DFT results

With HSE06 ΔSCF on r²SCAN+rVV10 geometries, we obtain for a surface Si atom (bonded to 3 Si, and to Cl of the adsorbate; 0.6 Å below the adsorbate-free surface's top heavy atom) beside intact adsorbed SiMe2Cl2 on unpassivated silicon (100) in the p(2×2) tilted-dimer structure (at a coverage of 0.85/nm²) (remark: its lab check passed, but had no case like this; at best metastable, as a reacted form is lower) a Si 2p3/2 core-electron binding energy (CEBE) from the adsorbate-free substrate's vacuum level on a scale anchored to one measured line of 105.19 eV and a ΔBE(Si 2p3/2) vs. the substrate peak of 0.89 eV. With r²SCAN ΔSCF on r²SCAN+rVV10 geometries, we obtain for a Si atom (in H7NSi3; bonded to 2 H and N, and to Si and Ni of the surface) of reacted trisilylamine (split into H7NSi3 (on Ni and Si), H (on Si) and H (on Ni)) on NiSi(010) (clean surface, Pnma indexing, b = shortest axis) (at a coverage of 0.89/nm²) (remark: its lab check passed, but had no case like this; the thin slab distorts; the surface is metastable, as it has a lower form; other products may be lower) a Si 2p3/2 core-electron binding energy (CEBE) from EF on a scale anchored to one measured line of 100.67 eV, a ΔBE(Si 2p3/2) vs. the substrate peak of 1.10 eV, a Si 2p3/2 core-level shift excluding final-state screening, relative to the same line of the substrate of 0.52 eV and a Si 2p3/2 final-state shift vs. the substrate line of 0.58 eV. With PBEsol ΔSCF on r²SCAN+rVV10 geometries, we obtain for a surface Si atom (bonded to 3 Co and 3 Si, and to O of the adsorbate; 0.1 Å above the adsorbate-free surface's top heavy atom; one of 2 alike) beside intact adsorbed O2 on bare CoSi2(111), ending in a Si-Co-Si trilayer (coverage 0.91 per nm²) (remark: its lab check passed, but had no case like this; at best metastable, as a reacted form is lower; a bond of the surface opens) a Si 2p3/2 core-electron binding energy (CEBE) from EF on a scale anchored to one measured line of 99.52 eV and a ΔBE(Si 2p3/2) vs. the substrate peak of -0.06 eV. With PBEsol ΔSCF on r²SCAN+rVV10 geometries, we obtain for a surface Si atom (bonded to 4 O, and to O of the adsorbate; 1.1 Å below the adsorbate-free surface's top heavy atom; one of 2 alike) beside intact adsorbed Hf(OMe)4 on dried amorphous SiO2 substrate with exposed, strained silicon sites and 1.4 × 10¹⁴ free OH groups per cm² (at a coverage of 0.69/nm²) (remark: its lab check passed, but had no case like this; one small patch, and a learned potential made the glass; the surface is metastable, as it has a lower form; at best metastable, as a reacted form is lower) a Si 2p3/2 core-electron binding energy (CEBE) from the adsorbate-free substrate's vacuum level on a scale anchored to one measured line of 108.92 eV and a ΔBE(Si 2p3/2) vs. the substrate peak of 0.34 eV.